crystal & system & theory & remark & initial-state chemical shift of the In 1s binding energy from its mean in the defect-free film [eV] & defect-induced initial-state shift in the In 1s binding energy of the same atom [eV] \\
\hline
In-Ga-Zn oxide (amorphous, 4:1:1 metal atomic ratio) & In atom (bonded to 6 O; 2.60 Å from the defect) at interstitial H (charge +1; as a hydroxyl; nearest metals In at 2.6 Å, Zn at 2.6 Å, In at 2.7 Å, In at 2.8 Å and Ga at 3.2 Å) & r2SCAN meta-GGA & not checked against measurements; a learned potential made the glass; without the cell's charged background, about 0.2 eV higher per unit of positive charge; with the core hole its sign may differ & 0.19 & 0.31 \\
amorphous In-Ga-Zn oxide (In:Ga:Zn = 2:1:3) & In atom (with a share of the trapped electrons; neighbours O at 2.17, 2.20, 2.38 and 2.52 Å; nearest metal Zn at 2.80 Å; 1.74 Å from the defect) at an O vacancy (charge 0; the missing O was bonded to 1 In, 1 Ga and 2 Zn; nearest metals Zn at 1.7 Å, In at 1.7 Å, Ga at 2.0 Å, Zn at 2.4 Å and Zn at 3.5 Å) & r2SCAN meta-GGA & not checked against measurements; a learned potential made the glass; it may ionize in a larger cell; includes a lasting rearrangement of the glass; with the core hole its sign may differ & 0.30 & 0.03 \\
a-InGaZnO4 at a low density of 4.75 g/cm³ & In atom (bonded to 5 O; 3.44 Å from the defect) at interstitial H (charge +1; as a hydroxyl; nearest metals Zn at 2.5 Å, In at 2.6 Å, Ga at 2.6 Å, Zn at 2.6 Å and Zn at 2.8 Å) & r2SCAN meta-GGA & not checked against measurements; a learned potential made the glass; includes a lasting rearrangement of the glass; without the cell's charged background, about 0.2 eV higher per unit of positive charge; with the core hole its sign may differ & 0.65 & 0.13 \\
In-Ga-Zn oxide (amorphous, 1:4:1 metal atomic ratio) & In atom (neighbours O at 2.01, 2.11, 2.11, 2.14 and 2.24 Å; nearest metal Zn at 3.17 Å; 2.41 Å from the defect) at interstitial H (charge +1; as a hydroxyl; nearest metals In at 2.4 Å, Ga at 2.5 Å, Ga at 2.6 Å, Ga at 2.8 Å and Ga at 3.0 Å) & r2SCAN meta-GGA & not checked against measurements; a learned potential made the glass; without the cell's charged background, about 0.2 eV higher per unit of positive charge; with the core hole its sign may differ & 0.21 & 0.52 \\